Calculated properties

Q: What does r²SCAN+SOC give for ThNbN3 (Cmcm)?
A: The SOC-induced valence-band spin splitting is 0.00 meV, the valence-band spin-splitting constant is 0.00 eV Å, the energy separation of the spin-split conduction bands is 0.00 meV and the spin-splitting coefficient αCB is 0.00 eV Å.